DFT results

adsorbed Al atom on Al-precovered Mo(110), precoverage 14.3 × 10¹⁴ cm⁻² (cell cross-section 1.12 nm^2) was studied in r2SCAN+rVV10//rev-vdW-DF2 (remark: the same calculation in rev-vdW-DF2 missed its lab check on clean surfaces), where its ΔEf (reference: Al(s)) equals -0.06 eV and its change in E_ads with respect to the pristine surface (positive = less strongly bound) equals 0.42 eV.
Within HISS, H_i in a-In-Sn-Zn-O (In:Sn:Zn = 3:1:2) (site-averaged, EF at the CBM, relative to ½H2) (remark: a learned potential made the glass; not checked against measurements) is found to have an energy of formation for charge state +1 of -0.74 eV and a formation energy of the defect with charge -1 (non-hydride configurations excluded at charge -1) of 0.95 eV.
Within r²SCAN, V_Ge near the interface of SiO2 on strain-relaxed Si0.25Ge0.75(001) (6.1 Å deep on the Si0.25Ge0.75 side of interface 2, site with 3 Ge and 1 Si bonds, EF = E_VBM(Si0.25Ge0.75), μ from Ge) (remark: one site in one model; a nearby site is lower; a lower state of another sort isn't counted; not checked against measurements) is found to have a formation energy for a defect charge of -2 of 3.78 eV.
Within HSE, oxygen interstitial close to the amorphous HfO2/amorphous In3GaZn2O8 interface (4.3 Å into the amorphous In3GaZn2O8 from interface 2, bonded to 1 In + 2 O at charge +2, bonded to 3 In + 1 Zn at charge -2, Fermi level at the VBM of amorphous In3GaZn2O8, against O2 molecules) (remark: one site in one model; its depth differs with its charge; not checked against measurements) is found to have a formation energy for a defect charge of +1 of 0.85 eV.
Within r²SCAN, interstitial oxygen near the interface between HfO2 and Ge(001) (5.9 Å into the amorphous HfO2 from interface 1, the upper (001) face of Ge against HfO2, bonded to 3 Hf + 1 O at charge 0, bonded to 3 Hf at charge -2, Fermi level at the VBM of Ge, against O2 molecules) (remark: one site in one model; includes a wider rearrangement of the stack; the defect moves or rebonds away from this site; its depth differs with its charge; not checked against measurements) is found to have a formation energy for a defect charge of -2 of -0.02 eV.
interstitial H near the interface of Si3N4 on the polar faces of Al0.25Ga0.75N (0.1 Å into the amorphous Si3N4 from interface 2, the N face, (000-1), of Al0.25Ga0.75N against Si3N4, bonded to 1 N at charge +1, bonded to 1 Si at charge -1, Fermi level at the VBM of Al0.25Ga0.75N, against H2 molecules) was studied in r²SCAN (remark: one site in one model; the H stays a proton, with its electrons on the stack's own atoms; not checked against measurements), where its formation energy for a defect charge of 0 equals 0.27 eV.
Within r²SCAN, a Si vacancy near the SiO2/4H-SiC(1-100) interface (1.1 Å into the 4H-SiC from interface 2, at a site bonded to 3 C + 1 O, Fermi level at the VBM of 4H-SiC, against Si) (remark: one site in one model; includes a wider rearrangement of the stack; its rebonding leaves an atom further out short of a bond; not converged with the cell's size; not checked against measurements) is found to have a formation energy for a defect charge of -3 of 13.74 eV and a formation energy for a defect charge of -4 of 17.24 eV.
Within RPBE//rev-vdW-DF2, cyclo[C(CH3)CH(SiI)CHCHCH] adsorbed on Sc/Si-terminated ScSi(010) (axes c < a < b) (remark: the same calculation in rev-vdW-DF2 missed its lab check; an adsorbate has partly split; some starts fell apart, so it may be short-lived) is found to have a formation energy relative to CH4(g), SiH4(g), HI(g) and H2(g) of 7.08 eV.
Within HSE, Zn_Hf defect near the interface between amorphous HfO2 and the amorphous InGa3Zn2O8 beneath it (0.1 Å into the amorphous InGa3Zn2O8 from interface 1, at a site bonded to 6 O, Fermi level at the VBM of amorphous InGa3Zn2O8, against hcp Zn and hcp Hf) (remark: one site in one model; includes a wider rearrangement of the stack; not converged with the cell's size; a hybrid's energy for a metal is a doubtful reference; not checked against measurements) is found to have a formation energy for a defect charge of +2 of 6.54 eV, a formation energy for a defect charge of +1 of 6.83 eV, a formation energy for a defect charge of 0 of 8.60 eV and a formation energy for a defect charge of -1 of 10.38 eV.
Within rev-vdW-DF2, adsorbed AlH(CH3) on Al-terminated Al3Ta(110) carrying 5.7 pre-adsorbed I per nm² (cell cross-section 1.4 nm^2) (remark: this method missed its lab check on clean surfaces; the layer rearranges into a higher form than its reference, and a lower one may exist; an adsorbed state may be short-lived) is found to have a formation energy from bulk Al and gaseous CH4 of -0.21 eV and a change in E_ads with respect to the pristine surface (positive = less strongly bound) of -0.25 eV.
Within rev-vdW-DF2, CH3O* on p-cymene-precovered Ru(10-15) (0.6 cymene/nm²) (1.69 nm² cell, cymene: p-cymene) (remark: this method missed its lab check on clean surfaces; the search may have missed a lower arrangement of the layer) is found to have a formation energy (gas-phase references: CH4, H2O, H2) of -0.06 eV.
adsorbed CH3C(CH2)CH2 on the Al/Cu-terminated (001) facet of the η2 phase of CuAl (lattice parameters a > c > b) was studied in optB88-vdW//rev-vdW-DF2 (remark: the same calculation in rev-vdW-DF2 missed its lab check), where its formation energy referenced to gas-phase CH4 and H2 equals 2.22 eV.
interstitial O near the SiO2/Al0.25Ga0.75N interfaces on both polar faces (0.5 Å into the amorphous SiO2 from interface 2, the N face, (000-1), of Al0.25Ga0.75N against SiO2, bonded to 2 Si at charge 0, bonded to 1 Ga + 1 Si at charge -2, Fermi level at the VBM of Al0.25Ga0.75N, against O2 molecules) was studied in HSE (remark: one site in one model; not converged with the cell's size; an unsure charge correction; its depth differs with its charge; not checked against measurements), where its formation energy for a defect charge of -2 equals 4.67 eV.
the SiH3SiH2SiH2 adsorbate on the CoSi(100) slab with mixed Co–Si termination and a pre-existing Cl adlayer of 8.5 atoms/nm² (cell cross-section 1.17 nm^2) was studied in rev-vdW-DF2 (remark: this method missed its lab check on clean surfaces; the surface itself rearranges; the layer rearranges into a higher form than its reference, and a lower one may exist), where its formation energy referenced to gas-phase SiH4 and H2 equals 0.46 eV.
SiH2Cl adsorbed on Ni-terminated δ-Ni2Si(100) (axes b < a < c) precovered with 22.9 Ni per nm² (cell cross-section 1.05 nm^2) was studied in RPBE//rev-vdW-DF2 (remark: the same calculation in rev-vdW-DF2 missed its lab check on clean surfaces), where its formation energy (gas-phase references: SiH4, HCl, H2) equals -2.38 eV and its change in E_ads with respect to the pristine surface (positive = less strongly bound) equals -0.44 eV.
Within HSE, N on O's site near the interface of amorphous SiO2 on amorphous InGaZnO4 (3.0 Å into the amorphous InGaZnO4 from interface 1, at a site bonded to 1 Ga + 1 In + 2 Zn, Fermi level at the VBM of amorphous InGaZnO4, against N2 molecules and O2 molecules) (remark: one site in one model; not checked against measurements) is found to have a formation energy for a defect charge of -1 of 6.63 eV.
Within r2SCAN+rVV10//rev-vdW-DF2, CCCCC on Al/Cu-terminated θ-CuAl2(101) (remark: the same calculation in rev-vdW-DF2 missed its lab check; the surface itself rearranges) is found to have a formation energy referenced to gas-phase CH4 and H2 of 10.58 eV.
an interstitial C defect in the near-interface region of an Al2O3/4H-SiC(0001) stack (5.4 Å into the 4H-SiC from interface 2, the C face, (000-1), of 4H-SiC against Al2O3, bonded to 1 C + 2 Si at charge +2, bonded to 4 Si at charge -2, Fermi level at the VBM of 4H-SiC, against graphite) was studied in r²SCAN (remark: one site in one model; its depth differs with its charge; not checked against measurements), where its formation energy for a defect charge of +2 equals 4.46 eV and its formation energy for a defect charge of -1 equals 8.38 eV.
Within optB88-vdW//rev-vdW-DF2, C2H5 on the Si/Ti-terminated C54 TiSi2(131) surface (a < b < c setting) (remark: the same calculation in rev-vdW-DF2 missed its lab check) is found to have a formation energy referenced to gas-phase CH4 and H2 of 0.61 eV.
Within r2SCAN+rVV10//rev-vdW-DF2, Rh(PF3)(ads) on Rh(100) (remark: the same calculation in rev-vdW-DF2 missed its lab check; a ligand is bound by another atom than usual) is found to have a formation energy (reference phases: Rh(s), HF(g), PH3(g), H2(g)) of -2.80 eV.
IrF2 adsorbed on Ir(100) was studied in optB88-vdW//rev-vdW-DF2 (remark: the same calculation in rev-vdW-DF2 missed its lab check; some starts fell apart, so it may be short-lived), where its ΔEf (vs. Ir(s), HF(g), H2(g)) equals 0.29 eV.
Within r2SCAN+rVV10//rev-vdW-DF2, Mo(N(CH3)2)2 adsorbed on Mo/Si-terminated tetragonal MoSi2(110) (remark: the same calculation in rev-vdW-DF2 missed its lab check) is found to have a formation energy (reference phases: Mo(s), CH4(g), NH3(g), H2(g)) of 2.94 eV.
Within RPBE//rev-vdW-DF2, CH3CCHCCH adspecies on the Al termination of NiAl(100) (remark: the same calculation in rev-vdW-DF2 missed its lab check) is found to have a formation energy referenced to gas-phase CH4 and H2 of 5.74 eV.
Within HSE, interstitial H near the interface of ZrO2/SiO2 on Si(001) (1.0 Å into the amorphous ZrO2 from interface 3, the second interface of SiO2 with ZrO2, bonded to 1 O at charge +1, bonded to 2 Zr at charge -1, Fermi level at the VBM of Si, against H2 molecules) (remark: one site in one model; not checked against measurements) is found to have a formation energy for a defect charge of +1 of -0.13 eV.
Hf on Si's site near the interface of pseudomorphic Si0.75Ge0.25 on Si(001) (2.0 Å into the Si from interface 1, at a site bonded to 4 Si, Fermi level at the VBM of Si0.75Ge0.25, against hcp Hf and Si) was studied in HISS (remark: one site in one model; includes a wider rearrangement of the stack; a hybrid's energy for a metal is a doubtful reference; not checked against measurements), where its formation energy for a defect charge of +2 equals 3.13 eV.
V_O near the a-HfO2/a-Al2O3 interface (5.5 Å into a-HfO2 from interface 1, 3 Hf neighbors, EF = E_VBM(a-HfO2), O2 molecule reference) was studied in r²SCAN (remark: one site in one model; not converged with the cell's size; not checked against measurements), where its formation energy for a defect charge of +1 equals 3.25 eV.
CH3CH2CH2CH2 adspecies on the Al termination of Ni2Al3(10-11) was studied in r2SCAN+rVV10//rev-vdW-DF2 (remark: the same calculation in rev-vdW-DF2 missed its lab check), where its formation energy referenced to gas-phase CH4 and H2 equals 1.87 eV.
In_Al defect near the interface between amorphous Al2O3 and the amorphous In3GaZn2O8 beneath it (2.3 Å into the amorphous Al2O3 from interface 1, at a site bonded to 4 O, Fermi level at the VBM of amorphous In3GaZn2O8, against tetragonal In and fcc Al) was studied in r²SCAN (remark: one site in one model; not checked against measurements), where its formation energy for a defect charge of 0 equals 4.38 eV.
F_i defect in amorphous In-Zn oxide, cation ratio In:Zn = 2:1 (site where it relaxes to a fluoride ion in the -1 charge state, F coordinated to two Zn (1.91, 2.22 Å) and one In (2.37 Å), Fermi level at the CBM, referenced to ½F2) was studied in HISS (remark: a learned potential made the glass; not checked against measurements; one site in one model; includes a lasting rearrangement of the glass), where its energy of formation for charge state -1 equals -3.82 eV.
Within HSE, interstitial hydrogen near the interface between Al2O3 and Ge(001) (0.3 Å into the Ge from interface 2, the lower (001) face of Ge against Al2O3, bonded to 1 O at charge +1, bonded to 1 O at charge -1, Fermi level at the VBM of Ge, against H2 molecules) (remark: one site in one model; its rebonding leaves an atom further out short of a bond; not checked against measurements) is found to have a formation energy for a defect charge of 0 of 1.71 eV.
Within HSE, interstitial O near the interface of HfO2 on Si(001) (0.7 Å into the Si from interface 1, the upper (001) face of Si against HfO2, bonded to 2 Hf + 1 Si at charge 0, bonded to 3 Hf at charge -2, Fermi level at the VBM of Si, against O2 molecules) (remark: one site in one model; the defect moves or rebonds away from this site; not checked against measurements) is found to have a formation energy for a defect charge of 0 of -4.00 eV.
AlH(CH3) adsorbed on the CH3-precovered (6.6 nm⁻²), Al/Co-terminated CoAl(110) surface (cell cross-section 0.91 nm^2) was studied in optB88-vdW//rev-vdW-DF2 (remark: the same calculation in rev-vdW-DF2 missed its lab check on clean surfaces; the layer rearranges into a higher form than its reference, and a lower one may exist), where its formation energy from bulk Al and gaseous CH4 equals -0.84 eV and its change in E_ads with respect to the pristine surface (positive = less strongly bound) equals 0.74 eV.